Computed values

r2SCAN run on rhombohedral CaBiO3 (R3) finished: electron effective mass m* = 8.10 m_e